| Compound | Space group | Theory | Result |
|---|---|---|---|
| TlHgTaF6 | F-43m | r2SCAN | ρ 5.36 g cm⁻³; ΔE vs. competing phases 57 meV/atom; crystal binding energy relative to isolated atoms 4.55 eV per atom |
| CuK2CsSi4 | Ama2 | PBEsol | net magnetization 0.00 μ_B/atom |